Computed values

Crystal; Space group; Method; Remark; Result
Fm-3m CaO(100) on I41/amd TiO2(112); -; r2SCAN+rVV10 with HSE06 band edges; -; "valence band discontinuity ΔEv (positive if higher in the film) 2.60 eV; conduction band discontinuity ΔEc (positive if higher in the film) 4.32 eV"
BeAl2O4 (101) [Pnma] covered by AlGaN2 (100) [Pmc2_1] [wurtzite (11-20)]; -; r2SCAN+rVV10; -; "ideal work of separation 1.73 J m-2; minimum interfacial distance 1.61 Å; interface dipole 1.04 eV"
CdSnP2 (110) [I-42d] on a CdS (110) [F-43m] substrate; -; r2SCAN+rVV10 with HSE06 band edges; -; "valence band discontinuity ΔEv (positive if higher in the film) 1.03 eV; conduction band discontinuity ΔEc (positive if higher in the film) 0.115 eV"
Ag3Sn (100) [Pmmn] covered by Na (110) [Im-3m], coincidence cell 2; -; r2SCAN+rVV10; -; "ideal work of separation 1.08 J m-2; minimum interfacial distance 2.80 Å; work function of the film minus that of the substrate -1.61 eV"
Pt (100) [Fm-3m] on a ScN (100) [Fm-3m] substrate; -; r2SCAN+rVV10 with HSE06 band edges; this method failed a lab check: a barrier's change between two metals on one substrate; "Schottky barrier height for electrons 0.262 eV; Schottky barrier height for holes 0.662 eV"
BaSiN2 (010) [Cmce] on a ZnPtF6 (01-12) [R-3] substrate; -; r2SCAN+rVV10 with HSE06 band edges; -; "valence band discontinuity ΔEv (positive if higher in the film) 3.29 eV; conduction band discontinuity ΔEc (positive if higher in the film) 3.16 eV"
AlAs (110) [F-43m] covered by PdHg (110) [P4/mmm]; -; r2SCAN+rVV10; this method failed a lab check: work of separation; ideal work of separation 1.19 J m-2
tetragonal ordered Cu3Ta0.5Nb0.5Te4; P-4m2; r2SCAN meta-GGA; -; "shear modulus of elasticity 23 GPa; Young's modulus (Y) 57 GPa"
BiOF (001) [P4/nmm] covered by PtSe2 (0001) [P-3m1]; -; r2SCAN+rVV10; -; "minimum interfacial distance 2.99 Å; interface dipole -0.0626 eV"
Ni (001)–Li2SiO3 (100) interface; -; r2SCAN+rVV10; -; film–substrate separation 2.05 Å
Pt3Sr/amorphous SiO2; -; r2SCAN meta-GGA; a learned potential made the glass; "effective work function 3.35 eV; work function Φ of the detached electrode 2.26 eV; unrelaxed Wad 1.38 J m-2"
Ga0.4375In0.5625As/InP0.5625As0.4375 heterostructure (substrate: InAs(001)); -; HSE06 + SOC; -; "conduction band discontinuity ΔEc (positive if higher in the second layer) 0.195 eV; valence band discontinuity ΔEv (positive if higher in the first layer) 0.284 eV; calculated bandgap of the first layer 0.208 eV; calculated bandgap of the second layer 0.687 eV"
SnSe2 monolayer/HfTe2; -; r2SCAN+rVV10 with HSE06 band edges; this method failed a lab check: a barrier's change between two contacts, against spectra; "Schottky barrier height for electrons 0.212 eV; Schottky barrier height for holes 1.22 eV"
Cmcm Pd3Te2(010) on F-43m YNiBi(110); -; r2SCAN+rVV10 with HSE06 band edges; this method failed a lab check: a barrier's change between two metals on one substrate; "Schottky barrier height for electrons 0.264 eV; Schottky barrier height for holes -0.0450 eV"
CaSc2O4 (001) [Pnma] on a GaN (110) [F-43m] substrate; -; r2SCAN+rVV10 with HSE06 band edges; -; "valence band discontinuity ΔEv (positive if higher in the film) -1.50 eV; conduction band discontinuity ΔEc (positive if higher in the film) 0.697 eV"
SiGe (110) [F-43m] on a HoAuSn (110) [F-43m] substrate; -; r2SCAN+rVV10 with HSE06 band edges; 4f levels left out; "valence band discontinuity ΔEv (positive if higher in the film) -0.0608 eV; conduction band discontinuity ΔEc (positive if higher in the film) 0.907 eV"
R-3m Bi2Te3(0001) on P4/nmm BiOI(001); -; r2SCAN+rVV10 with HSE06 band edges; -; "valence band discontinuity ΔEv (positive if higher in the film) 1.40 eV; conduction band discontinuity ΔEc (positive if higher in the film) -0.345 eV"
Sb2Te2Se (0001) [R-3m] on a NaAlF4 (010) [Cmcm] substrate; -; r2SCAN+rVV10 with HSE06 band edges; -; "valence band discontinuity ΔEv (positive if higher in the film) 5.23 eV; conduction band discontinuity ΔEc (positive if higher in the film) -3.86 eV"
NbFeSb (100) [F-43m] covered by TiAl3 (001) [I4/mmm]; -; r2SCAN+rVV10; -; "minimum interfacial distance 2.38 Å; interface dipole 0.698 eV"
P4/mmm FePt(101) on P63/mmc MoS2(0001); -; r2SCAN+rVV10; -; "minimum interfacial distance 2.36 Å; interface dipole 0.0833 eV"
SrYF5; C2/c; r2SCAN meta-GGA; -; magnetization M 0.00 μB/atom
2D heterostructure ZrNCl/PbI2; -; HSE06 with r2SCAN's spin-orbit shift; -; "calculated bandgap of the bottom layer 2.54 eV; calculated bandgap of the top layer 2.88 eV"
Sb2TeSe2 (0001) [R3m] on a K2HgO2 (110) [I4/mmm] substrate; -; r2SCAN+rVV10 with HSE06 band edges; -; "valence band discontinuity ΔEv (positive if higher in the film) 0.443 eV; conduction band discontinuity ΔEc (positive if higher in the film) -2.34 eV"
2D heterostructure WSi2N4/MoSeTe; -; HSE06 with r2SCAN's spin-orbit shift; -; "calculated bandgap of the bottom layer 1.59 eV; calculated bandgap of the top layer 2.73 eV"
P-6m2 MoP(10-10) on Fm-3m Na2O(111); -; r2SCAN+rVV10; -; "minimum interfacial distance 3.00 Å; interface dipole 2.36 eV"
cubic AgBC4N4; P-43m; HSE06 hybrid DFT; -; calculated Eg^dir 6.09 eV
tetragonal YZr4N4; I4/m; r2SCAN meta-GGA; -; average volume per atom 14.0 Å3/atom
SnO2 (100) [P4_2/mnm] covered by KHgF3 (100) [Pm-3m]; -; r2SCAN+rVV10; -; "ideal work of separation 1.57 J m-2; minimum interfacial distance 1.99 Å; interface dipole -1.14 eV"
AlTaO4 (010) [Pbcn] on a CuGaS2 (101) [I-42d] substrate; -; r2SCAN+rVV10 with HSE06 band edges; -; "valence band discontinuity ΔEv (positive if higher in the film) -2.74 eV; conduction band discontinuity ΔEc (positive if higher in the film) 0.0606 eV"
bilayer BaSnF4; -; r2SCAN+rVV10; -; "W_sep 0.320 J m-2; shear stiffness per unit area 19.7 GPa/nm; vertical gap between the layers' outermost atomic centres 2.60 Å"
GaP (110) [F-43m] covered by MoN (10-10) [P6_3mc]; -; r2SCAN+rVV10; this method failed a lab check: work of separation; ideal work of separation 2.19 J m-2
Ca2V2O7 (001) [P-1] covered by TaS2 (0001) [P6_3/mmc]; -; r2SCAN+rVV10; -; "minimum interfacial distance 2.74 Å; interface dipole -0.0825 eV"